Computed values

Calculations on an N atom (bonded to 2 C and Hf) of intact adsorbed Hf(NMe2)4 on OH-terminated MgO(111) with a bridging OH density of 13.1 nm⁻² (coverage 1.09 per nm²) with PBEsol ΔSCF on r2SCAN+rVV10 geometries (remark: not checked against measurements) yield a N 1s ΔBE (ref.: N bound to 2 C and 1 Hf in gaseous Hf[N(CH3)2]4) of -2.51 eV.

With HSE06 ΔSCF on r2SCAN+rVV10 geometries, we obtain for an N atom (in C6H18N3Zr; bonded to 2 C and Zr, and to Al of the surface) of the adsorbed product of the step O-H* + Zr(NMe2)4 → O-Zr(NMe2)3* + HNMe2 on chlorinated alpha-Al2O3 (0001) with 5.1 terminal Cl per nm² plus 5.1 bridging OH per nm² (coverage 0.73 per nm²) (remark: not checked against measurements; the product may have lower forms) a N 1s XPS chemical shift referenced to nitrogen bonded to 2 C and Zr in gaseous tetrakis(dimethylamido)zirconium(IV) of 3.07 eV.

With HSE06 ΔSCF on r2SCAN+rVV10 geometries, we obtain for an N atom (bonded to 2 C and Ta, and to Hf of the surface; N-C 1.49 Å, N-Ta 2.08 Å, N-surface Hf 2.36 Å) of intact adsorbed Ta(NMe2)5 on HfO2(-111) (monoclinic, fluorinated, F coverage 18.3 nm⁻²) (coverage 0.76 per nm²) (remark: not checked against measurements; the surface is metastable, as it has a lower form; a bond of the surface opens) a N 1s core-level shift vs. N bonded to 2 C and Ta in gas-phase Ta(NMe2)5, averaged over 5 such atoms of 3.58 eV.

With r2SCAN ΔSCF on r2SCAN+rVV10 geometries, we obtain for an N atom (bonded to 2 C and P; one of 3 alike) of intact adsorbed P(NMe2)3 on bare Cu(111) surface (coverage 1.14 per nm²) (remark: not checked against measurements; the hole is probably overscreened in this small cell) a core-level N 1s binding-energy shift (relative to N bonded to 2 C and P in gaseous P(NMe2)3, after adding the adsorbate-free surface's work function) of 0.34 eV and a final-state (screening) part of the N 1s shift (relative to N bonded to 2 C and P in gaseous P(NMe2)3, after adding the adsorbate-free surface's work function) of -1.73 eV.

With HSE06 ΔSCF, we obtain for an N atom (bonded to 1 Ge at 1.79 Å and 3 Ga at 1.97 to 2.01 Å; bonded to the added Ge; 1.6 Å into the GaN from the interface at the Ga face (0001) of GaN) at a Ga dangling bond (backed by three N) with Ge in place of the Ga (charge +2; 1.2 Å into the GaN from the interface at the Ga face (0001) of GaN) in a stack of SiO2 on the polar faces of GaN (remark: atoms' shifts narrowly missed their lab check; one small model of the interface) a N 1s binding energy shift referenced to the average in the interior of defect-free GaN of 1.63 eV.

Calculations on an N atom (bonded to 1 H at 1.01 Å, 1 Al at 1.90 Å and 2 Ga at 1.95 Å; bonded to the added H; 1.5 Å into the Al0.25Ga0.75N from the interface at the metal face (0001) of Al0.25Ga0.75N) at interstitial H (charge +1; 1.4 Å into the Al0.25Ga0.75N from the interface at the metal face (0001) of Al0.25Ga0.75N) in a stack of Al0.25Ga0.75N with Si3N4 films on its polar faces with PBEsol ΔSCF on HSE06 geometries (remark: atoms' shifts narrowly missed their lab check; one small model of the interface) yield a N 1s binding energy shift referenced to the average in the interior of defect-free Al0.25Ga0.75N of 1.06 eV, an initial-state N 1s CLS vs. the mean line of the defect-free Al0.25Ga0.75N interior of 0.61 eV and a N 1s core-level shift due to final-state screening, measured from the interior average of the Al0.25Ga0.75N with the defect absent of 0.45 eV.

With r2SCAN ΔSCF on r2SCAN+rVV10 geometries, we obtain for an N atom (in C9H17N2Zr; bonded to 2 C and Zr, and to Zn of the surface; one of 2 alike) of reacted ZrCp(NMe2)3 (split into C9H17N2Zr (on O and Zn) and C2H6N (on Ga)) on clean surface of InGaZnO4 in the amorphous phase (coverage 0.86 per nm²) (remark: not checked against measurements; one small patch, and a learned potential made the glass; other products may be lower) a N 1s core-level shift (CLS) vs. gas-phase CpZr(NMe2)3 N bonded to 2 C and Zr, mean of 3 alike atoms of 1.83 eV, an initial-state part of the N 1s shift (relative to N bonded to 2 C and Zr in gaseous ZrCp(NMe2)3, a mean over 3 such atoms) of 2.84 eV and a final-state (screening) part of the N 1s shift (relative to N bonded to 2 C and Zr in gaseous ZrCp(NMe2)3, a mean over 3 such atoms) of -1.01 eV.

Calculations on an N atom (bonded to 3 C, and to Si of the surface) of intact adsorbed NMe3 on am-SiO2 with a surface F concentration of 4.1 at./nm² (coverage 0.69 per nm²) with PBEsol ΔSCF on r2SCAN+rVV10 geometries (remark: not checked against measurements; one small patch, and a learned potential made the glass; the surface is metastable, as it has a lower form) yield a core-level N 1s binding-energy shift (relative to N bonded to 3 C in gaseous NMe3) of 1.92 eV.

Calculations on an N atom (bonded to 2 C and Hf) of intact adsorbed Hf(NMe2)4 on AlN(0001), with OH on three in four of the top Al atoms and H2O on the rest (coverage 1.00 per nm²) with r2SCAN ΔSCF on r2SCAN+rVV10 geometries (remark: not checked against measurements; the slab has an unscreened polarization field; the surface is metastable, as it has a lower form; at best metastable, as a reacted form is lower) yield a N 1s ΔBE (ref.: N bound to 2 C and 1 Hf in gaseous Hf[N(CH3)2]4) of -0.90 eV, a nitrogen 1s chemical shift (initial-state part, relative to nitrogen bonded to 2 C and Hf in TDMAH vapour) of -0.05 eV and a ΔBE_final-state(N 1s) vs. N bonded to 2 C and Hf in Hf(NMe2)4(g) of -0.85 eV.

With r2SCAN ΔSCF, we obtain for the complex formed by Ti incorporated on the Hf sublattice and N incorporated on the O sublattice in zircon-type hafnium silicate (charge -1, atom: N with 1 Si at 1.68 Å, 1 Ti at 1.83 Å and 1 Hf at 2.25 Å, part of the defect) (remark: such values missed their lab check) a N 1s binding energy minus that of nitrogen substituting for oxygen in charge state -1 of 0.74 eV, an initial-state term of ΔEB(N 1s) (reference: N on the O site, defect charge -1) of 1.03 eV and a N 1s XPS shift due to final-state effects (referenced to nitrogen substituting for oxygen in the -1 charge state) of -0.29 eV.

Calculations on an N atom (in C2H6N; bonded to 2 C, and to 2 Mo of the surface) of reacted W(NtBu)2(NMe2)2 (split into C10H24N3W (on Mo) and C2H6N (on Mo)) on bare Mo(110) (coverage 0.65 per nm²) with r2SCAN ΔSCF on r2SCAN+rVV10 geometries (remark: not checked against measurements; other products may be lower) yield a core-level N 1s binding-energy shift (relative to N bonded to 2 C and W in gaseous W(NtBu)2(NMe2)2, after adding the adsorbate-free surface's work function) of -0.21 eV, an initial-state part of the N 1s shift (relative to N bonded to 2 C and W in gaseous W(NtBu)2(NMe2)2, after adding the adsorbate-free surface's work function) of 1.86 eV and a final-state (screening) part of the N 1s shift (relative to N bonded to 2 C and W in gaseous W(NtBu)2(NMe2)2, after adding the adsorbate-free surface's work function) of -2.07 eV.

Calculations on an N atom (bonded to 1 H at 1.01 Å and 2 Si at 1.71 to 1.75 Å; 5.1 Å from the defect's centre; 2.9 Å into the amorphous Si3N4 from the other interface) at an N vacancy (charge 0; spin moment 1 μB; 5.8 Å into the amorphous Si3N4 from the interface) in a stack of Si3N4 capped with SiO2 with HSE06 ΔSCF (remark: atoms' shifts narrowly missed their lab check; one small model of the interface; the mean of any spin-split line; atoms move off their sites; a lower structure may be missing) yield an EB(N 1s, with defect) − EB(N 1s, same atom without defect) of 0.12 eV.

Calculations on an N atom (bonded to 4 Ga at 1.89 to 1.96 Å; 3.4 Å from the defect's centre; 1.6 Å into the GaN from the interface at the Ga face (0001) of GaN) at an N vacancy with added F (charge 0; 0.4 Å into the GaN from the interface at the Ga face (0001) of GaN) in a stack of Al2O3 on GaN(0001) with HSE06 ΔSCF (remark: atoms' shifts narrowly missed their lab check; one small model of the interface; the glass has partly ordered) yield an EB(N 1s, with defect) − EB(N 1s, same atom without defect) of 0.28 eV.

Calculations on an N atom (bonded to 4 Ga at 1.93 to 1.97 Å; 3.2 Å from the defect's centre; 4.2 Å into the GaN from the interface at the Ga face (0001) of GaN) at an N vacancy (charge +1; 4.2 Å into the GaN from the interface at the Ga face (0001) of GaN) in a stack of pseudomorphic Al0.25Ga0.75N on GaN(0001) with HSE06 ΔSCF (remark: atoms' shifts narrowly missed their lab check; one small model of the interface; the alloy is an ordered stand-in) yield a N 1s binding energy shift referenced to the average in the interior of defect-free GaN of 0.42 eV.

With r2SCAN ΔSCF on r2SCAN+rVV10 geometries, we obtain for an N atom (in C6H18N3Ti; bonded to 2 C and Ti) of the adsorbed product of the step O-H* + Ti(NMe2)4 → O-Ti(NMe2)3* + HNMe2 on hydroxylated bixbyite In2O3(111), with 3.4 bridging OH per nm² (coverage 0.56 per nm²) (remark: not checked against measurements; the product may have lower forms) a N 1s core-electron binding energy shift ΔCEBE relative to N with 2 C and Ti as bonded neighbours in Ti(NMe2)4 vapour of -0.28 eV, an initial-state part of the N 1s shift (relative to N bonded to 2 C and Ti in gaseous Ti(NMe2)4) of 0.52 eV and a final-state (screening) part of the N 1s shift (relative to N bonded to 2 C and Ti in gaseous Ti(NMe2)4) of -0.80 eV.

With r2SCAN ΔSCF on r2SCAN+rVV10 geometries, we obtain for an N atom (bonded to 2 C and Zr, and to Al of the surface) of intact adsorbed ZrCp(NMe2)3 on clean (110) surface of RuAl (coverage 1.00 per nm²) (remark: not checked against measurements) a core-level N 1s binding-energy shift (relative to N bonded to 2 C and Zr in gaseous ZrCp(NMe2)3, a mean over 3 such atoms, after adding the adsorbate-free surface's work function) of 0.37 eV, an initial-state part of the N 1s shift (relative to N bonded to 2 C and Zr in gaseous ZrCp(NMe2)3, a mean over 3 such atoms, after adding the adsorbate-free surface's work function) of 2.43 eV and a final-state (screening) part of the N 1s shift (relative to N bonded to 2 C and Zr in gaseous ZrCp(NMe2)3, a mean over 3 such atoms, after adding the adsorbate-free surface's work function) of -2.06 eV.